Computed values

r2SCAN+rVV10 gives a C atom (in C6H16HfN2; bonded to 3 H and C; one of 2 alike) of the adsorbed product of the step O-H* + O-Hf(NEtMe)3* → (O)2Hf(NEtMe)2* + HNEtMe (earlier: Hf(NEtMe)4 binds at O-H and loses NEtMe as HNEtMe) on hydroxylated monoclinic HfO2(001) surface (7.6 bridging OH/nm²) (coverage 0.95 × 10¹⁴ cm⁻²) (remark: the product may have lower forms) a C–H bond length of 1.09 Å, a r(C-C) of 1.53 Å and a vertical position with respect to the top non-H surface atom prior to adsorption of 2.7 Å. LAK gives Cl in place of O in the a-SiO2 stack between TaN(001) electrodes, with an added 4.0 O/nm² (interface 1, 2.5 Å from the electrode's outermost plane, site bonded to 1 Si and 1 Ta, 8.0×10¹³ /cm²) (remark: one site in one model) a change in the electrode's Bader electron count caused by the defect of 0.54 and a Bader partial charge of Cl of -0.80 e. PBEsol ΔSCF on r2SCAN+rVV10 geometries gives an N atom (bonded to 2 C and Hf, and to Zr of the surface; one of 2 alike) of intact adsorbed HfCp(NMe2)3 on clean (-111)-oriented monoclinic ZrO2 surface (coverage 0.75 × 10¹⁴ cm⁻²) (remark: its lab check passed, but had no case like this) a N 1s BE (vs. E_vac of the adsorbate-free surface, one-point calibration to experiment) of 402.98 eV. r2SCAN+rVV10 gives ZrO2:Te (Pca2₁, Te on 6.25% of cation sites) (relaxed lattice parameters and positions (zero stress), one Zr30Te2O64 SQS, no configurational averaging) a cell volume divided by the number of cation sites of 34.22 Å3 and a mean polar displacement of the anions from their fluorite sites of 0.280 Å. ωB97M-V//ωB97X-D3(BJ) gives the gas-phase reaction HfCpCl3 + SiF(OSiH3)3 → HfCpCl2F + SiCl(OSiH3)3 (second reactant: a molecular model of a fluoride; surface modeled: silica) (remark: not checked against measurements) a molar reaction enthalpy Δ_rH at T = 298 K of 33.4 kJ mol⁻¹, a Gibbs free energy of the products relative to the reactants at 100 °C and 1 bar of 27.7 kJ mol⁻¹, a Gibbs free energy of the products relative to the reactants at 200 °C and 1 bar of 26.6 kJ mol⁻¹, a Gibbs free energy of the products relative to the reactants at 300 °C and 1 bar of 25.4 kJ mol⁻¹ and a Gibbs free energy of the products relative to the reactants at 400 °C and 1 bar of 24.3 kJ mol⁻¹. HSE06 predicts that interstitial Cr in cubic BAs in F-43m (remark: a lower state may be missing; a charge may not be stable; this method missed its lab check) has a most positive thermodynamically stable charge state of 2 e. rev-vdW-DF2 gives SiCl2CH2CHCH2* on Si-terminated CoSi2(111) (remark: this method missed its lab check) a formation energy w.r.t. CH4(g) + SiH4(g) + HCl(g) + H2(g) of -0.24 eV. harmonic transition-state theory on rev-vdW-DF2 gives H atom transfer from adsorbed CHC to the Al-terminated Al3Ti(110) surface, leaving C2* (remark: this method missed its lab check on barriers) a log10 of the forward rate constant in s⁻¹ at 200 °C of 2.6, a log10 of the forward rate constant in s⁻¹ at 300 °C of 4.5, a log10 of the forward rate constant in s⁻¹ at 400 °C of 5.9 and a common logarithm of the rate constant of the back reaction in s⁻¹ per site, at 300 °C and unit coverages of 7.6. PBEsol predicts that the open step along [11-2] on the (111) surface of Rh in Fm-3m (unreconstructed, one layer high, from the vicinal (465) surface with terraces 13.3 Å wide, for the Rh atom with 11 neighbours within 3.20 Å) has an outward relaxation perpendicular to the vicinal surface relative to the bulk-terminated position of 0.03 Å, an average relative bond-length change Δd/d_bulk of -0.2 % and an ε_d − E_F (occupied states only) of -2.93 eV. r2SCAN predicts that a-InGaZnO (In:Ga:Zn = 2:1:1) with one O atom replaced by N (oxygen site, original nearest neighbors: Ga 1.84 Å, Zn 1.86 Å, In 2.14 Å) (remark: a learned potential made the glass; not checked against measurements, and a related check on crystals missed; one site in one model) has an O vacancy filling energy relative to ½N2 (q = 0 empty, q = -1 filled, E_F at the CBM, negative if exothermic) of 0.24 eV and an O vacancy filling energy relative to ½N2 (q = +2 empty, q = -1 filled, E_F at the CBM, negative if exothermic) of 1.14 eV. PBE0-D3(BJ)//ωB97X-D3(BJ) predicts that the gas-phase dissociative electron attachment e⁻ + SOF2 → SF2 + O⁻ (remark: not checked against measurements) has an E_th (thermochemical, 0 K) of 4.16 eV. r2SCAN predicts that an In atom (bonded to 5 O; 3.81 Å from the defect) at an O vacancy holding one H (charge +1; as H on metal; the missing O was bonded to 3 In and 1 Ga; nearest metals Ga at 2.0 Å, In at 2.3 Å, In at 2.4 Å, In at 2.5 Å and In at 2.9 Å) in amorphous mixed oxide of indium, gallium and zinc in the atomic proportions 3:1:1 (remark: such values missed their lab check, which had only other elements; a learned potential made the glass) has a C_Q (e²qQ/h) of ¹¹⁵In of 168 MHz and an asymmetry parameter η of the electric field gradient tensor of 0.45. HSE06-D3(BJ)//r2SCAN+rVV10 predicts that the reaction O-H* + Hf(NMe2)4 → O-Hf(NMe2)3* + HNMe2 (Hf(NMe2)4 = tetrakis(dimethylamido)hafnium) at a full inhibitor layer of 1,2,4-triazole (bound by triazole + OH* → C2H2N3* + H2O; 3.4 per nm²) on amorphous SiO2 surface bearing 4.1 OH groups per nm² (1.45 nm² supercell) (remark: not checked against measurements; one patch of a glass that a learned potential made; other bonds change too; the slab has a lower form) has a final-state energy with products adsorbed, relative to reactants at infinite separation of -1.93 eV and an overall reaction energy, separated reactants to separated products of -1.49 eV. DD-r2SCAN predicts that Si-site Co in zinc-blende Si0.5Ge0.5 (ordered-alloy cell, N↑ − N↓ equivalent to 2 μB with defect charge -1 and 3 μB with defect charge -2) (remark: such values missed their lab check) has a vertical emission energy for radiative capture of an electron by the defect in charge state -1 of 0.37 eV, a vertical photoionisation energy for electron release from charge state -2 of 0.54 eV, a vertical emission energy for radiative hole capture at charge state -2 of 0.56 eV and an optical ionization energy (vertical) for hole detrapping from charge -1 of 0.73 eV. rev-vdW-DF2 predicts that CH3C(CH2)(CH3)N* dissociation to CH3C(CH3)N* + CH2* on Mo3Si(110)-Si (remark: this method missed its lab check) has an activation energy (E_a) relative to the adsorbed reactant state of 1.33 eV. r2SCAN+rVV10 predicts that pseudomorphic cobalt on niobium (110) (2-monolayer film) has a work function, φ of 4.18 eV, a minimum first-layer–substrate Nb distance of 2.58 Å, a mean Bader charge per first-layer atom of -0.34 e, a top-layer spin magnetic moment per atom (Hirshfeld, absolute value) of 2.10 μ_B and a first moment of the top layer's d-projected DOS relative to E_F of -1.82 eV.